At the PBEsol level, In2AlGaO6 (R3, rhombohedral) (+2.25% shear, axes [1-100] and [0001]) shows an energy relative to the unstrained cell of 1.293 meV/atom and a shear stress of 1.716 GPa.

According to PET-OMAD-S (machine-learned potential), a 2D sheet of Hf3Se5Te (uniaxial ε = -0.8% along the shortest lattice translation) has an energy relative to the unstrained cell of 0.420 meV/atom and a uniaxial stress, positive in tension of -0.442 N/m.

At the SevenNet-l3i5+D3(BJ) (machine-learned potential) level, Si11GeN16 (P1) (+2% uniaxial strain along [001]) shows an energy relative to the unstrained cell of 4.195 meV/atom and a uniaxial stress, positive in tension of 6.337 GPa.

At the SevenNet-l3i5 (machine-learned potential) level, IrCo5 (Amm2) (+1% biaxial strain in the (100) plane) shows an energy relative to the unstrained cell of 2.781 meV/atom and a mean in-plane stress, positive in tension of 3.708 GPa.